Calculated properties

r2SCAN predicts that CoCu4Pb2Se8Zn (space group Amm2) (remark: doubtful: it includes the strain energy of another functional's geometry) has a mixing energy relative to Cu2CoPbSe4 and Cu2ZnPbSe4 in the I-42m structure of 2.099 meV atom⁻¹.